Mo solute atom at the [001] symmetric tilt Σ5 (310) grain boundary in face-centred cubic Ir, most energetically favourable site, 1 impurity atom per 0.94 nm² by r2SCAN -> shortest Mo–Ir interatomic distance involving the solute 2.62 Å, Bader charge of the Mo solute 1.26 e, V_Voronoi of the Mo solute 14.0 Å3